## As substituting for Ga near the interface between Al2O3 and As-terminated GaAs(001), 5.2 Å toward the GaAs interior from interface 2, at the lower, As-terminated (001) face of GaAs against Al2O3, 4 As neighbour shell
DFT-HSE06 results
remark: one site in one model; this method missed its lab check
Fermi level position above the GaAs VBM where the stable charge state changes between +2 and +1: 0.32 eV
thermodynamic transition level (+2/+1), energy below the conduction band edge of GaAs: 0.93 eV
(+2/+1) charge transition level above the VBM of amorphous Al2O3: 3.99 eV
energy from the +2/+1 transition level up to the amorphous Al2O3 CBM: 1.44 eV
Fermi level position above the GaAs VBM where the stable charge state changes between +1 and 0: 0.63 eV
thermodynamic transition level (+1/0), energy below the conduction band edge of GaAs: 0.62 eV